Q: What does PBEsol + Boltzmann transport with a constant mean free path give for beta-LiSn (r²SCAN geometry) (remark: not checked against measurements)?
A: The orbital MR (B ⊥ I, Bλ = 100 T nm, three-axis average) is 4.3 %, the orbital MR (B ⊥ I, Bλ = 1000 T nm, three-axis average) is 95 %, the longitudinal orbital magnetoresistance Δρ/ρ at Bℓ = 100 T nm, averaged over three axes is 2.5 % and the longitudinal orbital magnetoresistance Δρ/ρ at Bℓ = 1000 T nm, averaged over three axes is 36 %.

Task: estimate the r2SCAN + Boltzmann transport with a constant mean free path result for CdNa<sub>2</sub>Sn (No. 194) (r²SCAN geometry) (remark: not checked against measurements; its Fermi surface is small, so slight doping could change this greatly).
Answer: orbital MR (B ⊥ I, Bλ = 100 T nm, three-axis average) 7.1 %, orbital MR (B ⊥ I, Bλ = 1000 T nm, three-axis average) 190 %, longitudinal orbital magnetoresistance Δρ/ρ at Bℓ = 100 T nm, averaged over three axes 0.24 % and longitudinal orbital magnetoresistance Δρ/ρ at Bℓ = 1000 T nm, averaged over three axes 3.6 %

Task: estimate the LAK + Boltzmann transport with a constant mean free path result for Ca<sub>2</sub>Ge<sub>3</sub>Li (No. 58) (r2SCAN-relaxed structure, c < a < b) (remark: not checked against measurements).
Answer: orbital MR (B ⊥ I, Bλ = 100 T nm, three-axis average) 1.1 %, orbital MR (B ⊥ I, Bλ = 1000 T nm, three-axis average) 56 %, longitudinal orbital magnetoresistance Δρ/ρ at Bℓ = 100 T nm, averaged over three axes 0.54 % and longitudinal orbital magnetoresistance Δρ/ρ at Bℓ = 1000 T nm, averaged over three axes 16 %

Q: What does LAK + Boltzmann transport with a constant mean free path give for Y3NiAl3Ge2 (P-62m) (r2SCAN structure) (remark: not checked against measurements)?
A: The orbital MR (B ⊥ I, Bλ = 100 T nm, three-axis average) is 2.0 %, the orbital MR (B ⊥ I, Bλ = 1000 T nm, three-axis average) is 48 %, the longitudinal orbital magnetoresistance Δρ/ρ at Bℓ = 100 T nm, averaged over three axes is 0.93 % and the longitudinal orbital magnetoresistance Δρ/ρ at Bℓ = 1000 T nm, averaged over three axes is 15 %.

Q: What does r2SCAN + Boltzmann transport with a constant mean free path give for Hg<sub>2</sub>Pt (No. 123) (r²SCAN geometry) (remark: not checked against measurements; the lattice has imaginary phonons at 295 K in one or more functionals)?
A: The orbital MR (B ⊥ I, Bλ = 100 T nm, three-axis average) is 0.43 %, the orbital MR (B ⊥ I, Bλ = 1000 T nm, three-axis average) is 16 %, the longitudinal orbital magnetoresistance Δρ/ρ at Bℓ = 100 T nm, averaged over three axes is 0.22 % and the longitudinal orbital magnetoresistance Δρ/ρ at Bℓ = 1000 T nm, averaged over three axes is 8.2 %.

Task: estimate the LAK + Boltzmann transport with a constant mean free path result for AlB2-type CaGa<sub>2</sub> (r²SCAN geometry) (remark: not checked against measurements; the lattice has imaginary phonons at 295 K in one or more functionals).
Answer: orbital MR (B ⊥ I, Bλ = 100 T nm, three-axis average) 0.43 %, orbital MR (B ⊥ I, Bλ = 1000 T nm, three-axis average) 19 %, longitudinal orbital magnetoresistance Δρ/ρ at Bℓ = 100 T nm, averaged over three axes 0.099 % and longitudinal orbital magnetoresistance Δρ/ρ at Bℓ = 1000 T nm, averaged over three axes 5.1 %

Task: estimate the PBEsol + Boltzmann transport with a constant mean free path result for InPd<sub>2</sub> (No. 62) (crystal structure from r2SCAN, cell edges b, a, c in order of increasing length) (remark: not checked against measurements).
Answer: orbital MR (B ⊥ I, Bλ = 100 T nm, three-axis average) 2.6 %, orbital MR (B ⊥ I, Bλ = 1000 T nm, three-axis average) 52 %, longitudinal orbital magnetoresistance Δρ/ρ at Bℓ = 100 T nm, averaged over three axes 2.0 % and longitudinal orbital magnetoresistance Δρ/ρ at Bℓ = 1000 T nm, averaged over three axes 35 %

Task: estimate the r2SCAN with spin–orbit coupling + Boltzmann transport with a constant mean free path result for AlSiY (No. 63) (r2SCAN cell and atomic positions, with b > c > a) (remark: not checked against measurements).
Answer: orbital MR (B ⊥ I, Bλ = 100 T nm, three-axis average) 1.3 %, orbital MR (B ⊥ I, Bλ = 1000 T nm, three-axis average) 39 %, longitudinal orbital magnetoresistance Δρ/ρ at Bℓ = 100 T nm, averaged over three axes 0.45 % and longitudinal orbital magnetoresistance Δρ/ρ at Bℓ = 1000 T nm, averaged over three axes 15 %

Task: estimate the HSE06 + Boltzmann transport with a constant mean free path result for Ti5CuSb3 (P63/mcm) (r2SCAN structure) (remark: not checked against measurements).
Answer: orbital MR (B ⊥ I, Bλ = 100 T nm, three-axis average) 3.4 %, orbital MR (B ⊥ I, Bλ = 1000 T nm, three-axis average) 72 %, longitudinal orbital magnetoresistance Δρ/ρ at Bℓ = 100 T nm, averaged over three axes 1.3 % and longitudinal orbital magnetoresistance Δρ/ρ at Bℓ = 1000 T nm, averaged over three axes 20 %

Task: estimate the PBEsol + Boltzmann transport with a constant mean free path result for EuGe2-type BaSi<sub>2</sub> (r²SCAN geometry) (remark: not checked against measurements).
Answer: orbital MR (B ⊥ I, Bλ = 100 T nm, three-axis average) 1.7 %, orbital MR (B ⊥ I, Bλ = 1000 T nm, three-axis average) 50 %, longitudinal orbital magnetoresistance Δρ/ρ at Bℓ = 100 T nm, averaged over three axes 1.3 % and longitudinal orbital magnetoresistance Δρ/ρ at Bℓ = 1000 T nm, averaged over three axes 31 %

Task: estimate the PBEsol + Boltzmann transport with a constant mean free path result for Hg<sub>2</sub>Sr (No. 191) (r²SCAN geometry) (remark: not checked against measurements; the lattice has imaginary phonons at 295 K in one or more functionals).
Answer: orbital MR (B ⊥ I, Bλ = 100 T nm, three-axis average) 1.8 %, orbital MR (B ⊥ I, Bλ = 1000 T nm, three-axis average) 40 %, longitudinal orbital magnetoresistance Δρ/ρ at Bℓ = 100 T nm, averaged over three axes 0.63 % and longitudinal orbital magnetoresistance Δρ/ρ at Bℓ = 1000 T nm, averaged over three axes 12 %

Q: What does r2SCAN with spin–orbit coupling + Boltzmann transport with a constant mean free path give for IrNb (No. 51) (structure optimized with r2SCAN, axes chosen so that a > c > b) (remark: not checked against measurements)?
A: The orbital MR (B ⊥ I, Bλ = 100 T nm, three-axis average) is 2.4 %, the orbital MR (B ⊥ I, Bλ = 1000 T nm, three-axis average) is 50 %, the longitudinal orbital magnetoresistance Δρ/ρ at Bℓ = 100 T nm, averaged over three axes is 0.48 % and the longitudinal orbital magnetoresistance Δρ/ρ at Bℓ = 1000 T nm, averaged over three axes is 8.0 %.

Q: What does PBEsol + Boltzmann transport with a constant mean free path give for MAX-phase CGeTi<sub>2</sub> (r²SCAN geometry) (remark: not checked against measurements)?
A: The orbital MR (B ⊥ I, Bλ = 100 T nm, three-axis average) is 0.94 %, the orbital MR (B ⊥ I, Bλ = 1000 T nm, three-axis average) is 23 %, the longitudinal orbital magnetoresistance Δρ/ρ at Bℓ = 100 T nm, averaged over three axes is 0.29 % and the longitudinal orbital magnetoresistance Δρ/ρ at Bℓ = 1000 T nm, averaged over three axes is 6.6 %.

Task: estimate the LAK + Boltzmann transport with a constant mean free path result for ordered Mg<sub>0.5</sub>Zn<sub>0.5</sub>Ag (No. 225) (r²SCAN geometry) (remark: not checked against measurements).
Answer: orbital MR (B ⊥ I, Bλ = 100 T nm, three-axis average) 0.85 %, orbital MR (B ⊥ I, Bλ = 1000 T nm, three-axis average) 22 %, longitudinal orbital magnetoresistance Δρ/ρ at Bℓ = 100 T nm, averaged over three axes 0.26 % and longitudinal orbital magnetoresistance Δρ/ρ at Bℓ = 1000 T nm, averaged over three axes 9.4 %

Task: estimate the LAK + Boltzmann transport with a constant mean free path result for In<sub>3</sub>Te<sub>4</sub> (No. 166) (r²SCAN geometry) (remark: not checked against measurements; without dispersion, so weakly bound layers or chains may lie too far apart).
Answer: orbital MR (B ⊥ I, Bλ = 100 T nm, three-axis average) 0.96 %, orbital MR (B ⊥ I, Bλ = 1000 T nm, three-axis average) 63 %, longitudinal orbital magnetoresistance Δρ/ρ at Bℓ = 100 T nm, averaged over three axes 0.13 % and longitudinal orbital magnetoresistance Δρ/ρ at Bℓ = 1000 T nm, averaged over three axes 5.2 %

Q: What does PBEsol + Boltzmann transport with a constant mean free path give for TaFeP (Pnma) (r2SCAN structure, axes b < a < c) (remark: not checked against measurements)?
A: The orbital MR (B ⊥ I, Bλ = 100 T nm, three-axis average) is 1.6 %, the orbital MR (B ⊥ I, Bλ = 1000 T nm, three-axis average) is 57 %, the longitudinal orbital magnetoresistance Δρ/ρ at Bℓ = 100 T nm, averaged over three axes is 0.76 % and the longitudinal orbital magnetoresistance Δρ/ρ at Bℓ = 1000 T nm, averaged over three axes is 15 %.

Task: estimate the r2SCAN with spin–orbit coupling + Boltzmann transport with a constant mean free path result for Ba3Pt4Al4 (Cmcm) (r2SCAN structure, axes b < a < c) (remark: not checked against measurements).
Answer: orbital MR (B ⊥ I, Bλ = 100 T nm, three-axis average) 3.5 %, orbital MR (B ⊥ I, Bλ = 1000 T nm, three-axis average) 65 %, longitudinal orbital magnetoresistance Δρ/ρ at Bℓ = 100 T nm, averaged over three axes 1.3 % and longitudinal orbital magnetoresistance Δρ/ρ at Bℓ = 1000 T nm, averaged over three axes 19 %

Q: What does HSE06 + Boltzmann transport with a constant mean free path give for β′-RuTa (r²SCAN geometry) (remark: not checked against measurements; the lattice has imaginary phonons at 295 K in one or more functionals)?
A: The orbital MR (B ⊥ I, Bλ = 100 T nm, three-axis average) is 0.37 %, the orbital MR (B ⊥ I, Bλ = 1000 T nm, three-axis average) is 18 %, the longitudinal orbital magnetoresistance Δρ/ρ at Bℓ = 100 T nm, averaged over three axes is 0.17 % and the longitudinal orbital magnetoresistance Δρ/ρ at Bℓ = 1000 T nm, averaged over three axes is 6.9 %.

Task: estimate the LAK + Boltzmann transport with a constant mean free path result for RuY<sub>3</sub> (No. 62) (r2SCAN-relaxed structure, c < a < b) (remark: not checked against measurements).
Answer: orbital MR (B ⊥ I, Bλ = 100 T nm, three-axis average) 4.9 %, orbital MR (B ⊥ I, Bλ = 1000 T nm, three-axis average) 100 %, longitudinal orbital magnetoresistance Δρ/ρ at Bℓ = 100 T nm, averaged over three axes 2.9 % and longitudinal orbital magnetoresistance Δρ/ρ at Bℓ = 1000 T nm, averaged over three axes 45 %

Task: estimate the r2SCAN + Boltzmann transport with a constant mean free path result for BRuTa (No. 51) (structure optimized with r2SCAN, axes chosen so that a > c > b) (remark: not checked against measurements).
Answer: orbital MR (B ⊥ I, Bλ = 100 T nm, three-axis average) 2.1 %, orbital MR (B ⊥ I, Bλ = 1000 T nm, three-axis average) 57 %, longitudinal orbital magnetoresistance Δρ/ρ at Bℓ = 100 T nm, averaged over three axes 0.85 % and longitudinal orbital magnetoresistance Δρ/ρ at Bℓ = 1000 T nm, averaged over three axes 12 %

Task: estimate the HSE06 + Boltzmann transport with a constant mean free path result for RhScSi<sub>2</sub> (No. 62) (crystal structure from r2SCAN, cell edges b, a, c in order of increasing length) (remark: not checked against measurements).
Answer: orbital MR (B ⊥ I, Bλ = 100 T nm, three-axis average) 3.1 %, orbital MR (B ⊥ I, Bλ = 1000 T nm, three-axis average) 82 %, longitudinal orbital magnetoresistance Δρ/ρ at Bℓ = 100 T nm, averaged over three axes 1.3 % and longitudinal orbital magnetoresistance Δρ/ρ at Bℓ = 1000 T nm, averaged over three axes 23 %

Task: estimate the HSE06 + Boltzmann transport with a constant mean free path result for Al<sub>7</sub>Ca<sub>3</sub>Cu<sub>2</sub> (No. 166) (r²SCAN geometry) (remark: not checked against measurements).
Answer: orbital MR (B ⊥ I, Bλ = 100 T nm, three-axis average) 2.5 %, orbital MR (B ⊥ I, Bλ = 1000 T nm, three-axis average) 55 %, longitudinal orbital magnetoresistance Δρ/ρ at Bℓ = 100 T nm, averaged over three axes 1.0 % and longitudinal orbital magnetoresistance Δρ/ρ at Bℓ = 1000 T nm, averaged over three axes 18 %

Q: What does HSE06 + Boltzmann transport with a constant mean free path give for rutile-type O<sub>2</sub>Os (r²SCAN geometry) (remark: not checked against measurements)?
A: The orbital MR (B ⊥ I, Bλ = 100 T nm, three-axis average) is 1.0 %, the orbital MR (B ⊥ I, Bλ = 1000 T nm, three-axis average) is 26 %, the longitudinal orbital magnetoresistance Δρ/ρ at Bℓ = 100 T nm, averaged over three axes is 0.93 % and the longitudinal orbital magnetoresistance Δρ/ρ at Bℓ = 1000 T nm, averaged over three axes is 15 %.

Task: estimate the LAK + Boltzmann transport with a constant mean free path result for In<sub>9</sub>Pt<sub>13</sub> (No. 12) (structure optimized with r2SCAN, axes chosen so that a > c > b) (remark: not checked against measurements).
Answer: orbital MR (B ⊥ I, Bλ = 100 T nm, three-axis average) 4.1 %, orbital MR (B ⊥ I, Bλ = 1000 T nm, three-axis average) 84 %, longitudinal orbital magnetoresistance Δρ/ρ at Bℓ = 100 T nm, averaged over three axes 2.2 % and longitudinal orbital magnetoresistance Δρ/ρ at Bℓ = 1000 T nm, averaged over three axes 32 %